NaAlS$_{2}$ in #160 by TASK -> directionally averaged hole effective mass (harmonic mean) 0.976 m0
CsRbNbCl4Br2 in I-4m2, +3% uniaxial strain along [001], other dimensions held by r2SCAN meta-GGA -> electronic density of states near the Fermi level (within about 0.2 eV) 1.234 states/eV per atom, strain-induced change in total energy 1.136 meV atom⁻¹, uniaxial stress (+ tensile, − compressive) 0.514 GPa
Sr$_{2}$AgO$_{2}$Br in #166 by HSE06 hybrid DFT -> calculated lowest direct band-gap energy E$_{dir}$ 4.404 eV, median energy of optical transitions 9.008 eV
TaNb$_{2}$Mo$_{8}$ in #12, biaxially strained by +2% in the (001) plane, cell otherwise fixed by HSE06 hybrid DFT -> electronic density of states near the Fermi level (within about 0.4 eV) 0.415 states/eV per atom, strain-induced change in total energy 21.86 meV atom⁻¹, average in-plane normal stress (+ tensile, − compressive) 10.51 GPa